Compound; Symmetry; Case; Method; Remark; Result
La3Cr2N6; No. 139; (101) facet, 11.2 Å thick; HISS; doubtful: this k-mesh is coarse for a metal; work function Φ 4.10 eV
Hf3Fe2Ni; P4/mmm; neutral Hf vacancy (next to 8 Fe), 24-atom cell, from the pure elements; r2SCAN; -; defect formation enthalpy ΔH_f 3.90 eV
UPd2Si2; No. 69; Pt_Pd defect, site fraction 1/12; PBEsol; -; "lattice parameter a 5.654 Å; b-axis length 5.663 Å; cell parameter along the c axis 10.24 Å; average distance from the impurity site to the 4 nearest atoms 2.462 Å; per-atom volume change ΔV/V_0 0.042 %"
enargite-type Cu3PS4; -; Si_P defect, site fraction 1/8; LDA; -; "calculated largest E_g near the Fermi energy 0.947 eV; calculated energy separation between the highest filled and lowest empty states 0.000 eV"
Zn2Ge3O8; -; slab model of the (100) surface, ca. 10 Å thick, in the ordered crystal's own setting; r2SCAN; -; calculated minimum direct energy gap 3.292 eV
Y4IrTe3; No. 65; V_Y^{×} defect (next to 1 Ir and 5 Te), 32-atom supercell, elemental reference states; SG4; doubtful: it includes the strain energy of another functional's geometry; defect formation enthalpy ΔH_f 2.36 eV
Ba2Cu2SO3; No. 69; -; r2SCAN; -; Debye temperature from elastic constants 341.9 K
L10 CoPt; P4/mmm; Ga substituting for Pt, 1 in 16; PBEsol; -; "electronic density of states near the Fermi level (within about 0.4 eV) 1.186 states/eV per atom; spin polarization near E_F -55.81 %; net magnetic moment of the simulation cell (spin only) 34.06 μ_B; largest local magnetic moment (spin contribution) 1.834 μ_B"
Au3Ag2; I4/mmm; neutral Au vacancy (next to 4 Ag and 8 Au), 25-atom cell; r2SCAN; -; "mean outward relaxation of the nearest neighbours around the defect -0.042 Å; largest atomic shift in the host crystal 0.073 Å"
Nb3CrAl2C2; P3m1; (11-20) surface, 4.6 Å film; r2SCAN; -; surface energy 2.55 J/m2
cation-ordered rocksalt Li3NbO4; -; P_O defect (next to 5 Li and 1 Nb), site fraction 1/16; r2SCAN+D3(BJ)-ATM; -; "net magnetic moment of the simulation cell (spin only) 1 μ_B; largest local magnetic moment (spin contribution) 0.463 μ_B"
Hf4NbC4; No. 87; -; r2SCAN; -; "lattice parameter a 7.263 Å; cell parameter along the c axis 4.625 Å"
MgLa4Ru; No. 216; Fe_Ru defect, site fraction 1/4; r2SCAN+rVV10; -; calculated energy separation between the highest filled and lowest empty states 0.000 eV
Sc4InGa3N8; No. 156; -; DD-r2SCANH; -; "calculated largest E_g near the Fermi energy 2.860 eV; calculated energy separation between the highest filled and lowest empty states 2.860 eV"
Fe4Pd4Ni5; No. 87; (100) facet, 9.4 Å thick; EAM (force field); -; surface energy 1.74 J/m2
MgCd2Hg2Te5; Imm2; (010) surface, 9.2 Å film; HSE12s; -; electron affinity 3.85 eV
Ca3As2P; P-62m; Sc substituting for Ca (site 2 of 2), 1 in 18; HSE06; -; calculated energy separation between the highest filled and lowest empty states 0.000 eV
NbCuAl; I4mm; neutral Cu-on-Nb antisite, 27-atom cell; PBEsol; -; electronic density of states near the Fermi level (within about 0.4 eV) 0.431 states/eV per atom
La3BiO7; No. 63; Ba_La defect (7-fold site), site fraction 1/12; r2SCAN; doubtful; calculated largest E_g near the Fermi energy 1.312 eV
CsRbLiCdF6; No. 216; -; SevenNet-0 (machine-learned potential); -; volume 16.8 A^3/atom
Cs2PdH4; P42/mnm; neutral H interstitial, 28-atom cell; HSE06; -; "calculated largest E_g near the Fermi energy 1.922 eV; calculated energy separation between the highest filled and lowest empty states 1.922 eV; net magnetic moment of the simulation cell (spin only) 1 μ_B; largest local magnetic moment (spin contribution) 0.351 μ_B"
ScHfAu4; C2/m; (010) surface, 8.8 Å film; PET-OMat-S (machine-learned potential); -; surface energy 1.69 J/m2
Sr4In2Ga; No. 166; -; PBEsol; -; volume 35.4 A^3/atom
Ba2Bi2O2Se3; No. 12; -; r2SCAN+D3(BJ)-ATM; -; "calculated largest E_g near the Fermi energy 1.669 eV; calculated energy separation between the highest filled and lowest empty states 1.669 eV"